Calculated properties

| compound | symmetry | system | functional | remark | result |
|---|---|---|---|---|---|
| C (carbon) | Fd-3m, #227 | Sn-vacancy pair (Sn$_\text{C}$–v$_\text{C}$), total magnetization (μB): 1 for q = +1, 2 for q = 0 | HISS | - | mass-weighted structural difference ΔQ = (Σ m$_{i}$ ΔR_i²)^½ between charge states +1 and 0 0.17 amu^½ Å; largest atomic displacement between the +1 and 0 charge states 0.01 Å |
| N_O near the a-Al$_{2}$O$_{3}$/a-InGa$_{3}$Zn$_{2}$O$_{8}$ interface | - | a-Al$_{2}$O$_{3}$ side, 5.2 Å from interface 1, site with 4 Al nearest neighbors | HSE06 hybrid DFT | one site in one model; includes a wider rearrangement of the stack; not converged with the cell's size; this method missed its lab check; includes rebonding | mass-weighted atomic displacement on charge capture or emission, ΔQ (+3/+1) 16.7 amu^½ Å |
| Si (silicon) | - | S-O pair (S$_\text{Si}$–O$_\text{i}$), total magnetization (μB): 0 for q = +2, 1 for q = +1 | DD-r²SCAN | - | mass-weighted structural difference ΔQ = (Σ m$_{i}$ ΔR_i²)^½ between charge states +2 and +1 2.48 amu^½ Å; largest atomic displacement between the +2 and +1 charge states 0.25 Å |
| an Al vacancy near the interface of Al2O3 on Al0.25Ga0.75N(0001) | - | 4.1 Å into the Al0.25Ga0.75N from interface 2, the N face, (000-1), of Al0.25Ga0.75N against Al2O3, at a site bonded to 4 N | HSE06 hybrid DFT | one site in one model; the defect moves or rebonds away from this site; this method missed its lab check; includes rebonding | mass-weighted atomic displacement on charge capture or emission, ΔQ (+3/0) 11.8 amu^½ Å |
| 4H-SiC | P63mc | vacancy of Si next to interstitial F, on the quasi-cubic site of Si, net spin 2 μB at charge -1 and 1 μB at charge -2 | DD-r²SCAN | the spin is unsure | mass-weighted structural difference ΔQ = (Σ m$_{i}$ ΔR_i²)^½ between charge states -1 and -2 1.22 amu^½ Å; largest atomic displacement between the -1 and -2 charge states 0.21 Å |
| Si vacancy defect near the (111) Si/SiO$_{2}$ interface | - | 3.8 Å into Si from interface 2, 4-fold Si-coordinated site | HSE06 hybrid DFT | one site in one model; the defect moves or rebonds away from this site; a nearby site is lower; a lower state of another sort isn't counted; includes a wider rearrangement of the stack; this method missed its lab check; includes rebonding | mass-weighted atomic displacement on charge capture or emission, ΔQ (+2/0) 15.7 amu^½ Å |
| interstitial H near the interface of SiO2 on 4H-SiC(11-20) | - | 1.8 Å into the amorphous SiO2 from interface 1, bonded to 1 O at charge +1, bonded to 1 O at charge -1 | HSE06 hybrid DFT | one site in one model; its rebonding leaves an atom further out short of a bond; the defect moves or rebonds away from this site; the H stays a proton, with its electrons on the stack's own atoms; its depth differs with its charge; this method missed its lab check; includes rebonding | mass-weighted atomic displacement on charge capture or emission, ΔQ (+1/-1) 4.0 amu^½ Å |
| monoclinic HfO2 | P21/c | Ta on Hf's site next to interstitial H, net spin 0 μB at charge 0 and 1 μB at charge -1 | HSE06 hybrid DFT | - | mass-weighted structural difference ΔQ = (Σ m$_{i}$ ΔR_i²)^½ between charge states 0 and -1 1.79 amu^½ Å; largest atomic displacement between the 0 and -1 charge states 0.16 Å |
| MgO (magnesium oxide) | - | C atom occupying an O lattice site, total magnetization (μB): 1 for q = -1, 0 for q = -2 | r2SCAN meta-GGA | - | mass-weighted structural difference ΔQ = (Σ m$_{i}$ ΔR_i²)^½ between charge states -1 and -2 1.19 amu^½ Å; largest atomic displacement between the -1 and -2 charge states 0.07 Å |
| wurtzite AlN | P63mc | Ir on Al's site, net spin 3 μB at charge -1 and 2 μB at charge -2 | r2SCAN meta-GGA | - | mass-weighted structural difference ΔQ = (Σ m$_{i}$ ΔR_i²)^½ between charge states -1 and -2 5.08 amu^½ Å; largest atomic displacement between the -1 and -2 charge states 0.34 Å |
| anatase TiO2 | I41/amd | vacancy of Ti, net spin 1 μB at charge -1 and 0 μB at charge -2, in a metastable form at charge -1 | HISS | one charge is never the lowest (negative U) | mass-weighted structural difference ΔQ = (Σ m$_{i}$ ΔR_i²)^½ between charge states -1 and -2 4.13 amu^½ Å; largest atomic displacement between the -1 and -2 charge states 0.57 Å |
| zinc-blende Si$_{0.5}$Ge$_{0.5}$ | F-43m, #216 | vacancy-O pair (v$_\text{Ge}$–O$_\text{i}$), ordered-alloy cell, N↑ − N↓ equivalent to 1 μB with defect charge -1 and 0 μB with defect charge -2 | HSE06 hybrid DFT | the same atoms are lower as another defect | mass-weighted structural difference ΔQ = (Σ m$_{i}$ ΔR_i²)^½ between charge states -1 and -2 2.48 amu^½ Å; largest atomic displacement between the -1 and -2 charge states 0.14 Å |
| hexagonal La2O3 | P-3m1 | C on O's site, net spin 1 μB at charge +1 and 2 μB at charge 0, in a metastable form at charge 0 | DD-r²SCAN | one charge is never the lowest (negative U) | mass-weighted structural difference ΔQ = (Σ m$_{i}$ ΔR_i²)^½ between charge states +1 and 0 4.46 amu^½ Å; largest atomic displacement between the +1 and 0 charge states 0.34 Å |
| BN | F-43m | Mg on B's site, net spin 2 μB at charge +1 and 1 μB at charge 0 | r2SCAN meta-GGA | one charge would lose its carrier to a band; depends on the cell's size | mass-weighted structural difference ΔQ = (Σ m$_{i}$ ΔR_i²)^½ between charge states +1 and 0 0.23 amu^½ Å; largest atomic displacement between the +1 and 0 charge states 0.02 Å |
| InGaZnO$_{4}$ (IGZO) | P2/m, #10 | Al-vacancy pair (Al$_\text{Ga}$–v$_\text{Zn}$), cation-ordered cell, M = 1 μB at charge -1, M = 0 μB at charge -2 | DD-r²SCAN | one charge is never the lowest (negative U) | mass-weighted structural difference ΔQ = (Σ m$_{i}$ ΔR_i²)^½ between charge states -1 and -2 4.03 amu^½ Å; largest atomic displacement between the -1 and -2 charge states 0.27 Å |
| V_Mo in the near-interface region of h-BN on a MoS$_{2}$ monolayer | - | depth 3.1 Å in the MoS$_{2}$ monolayer from interface 2, 6 S neighbours | HSE06+D3(BJ) | one site in one model; includes a wider rearrangement of the stack; the carrier is trapped on other atoms nearby; not converged with the cell's size; a broken-symmetry spin state; this method missed its lab check | mass-weighted atomic displacement on charge capture or emission, ΔQ (0/-1) 0.7 amu^½ Å |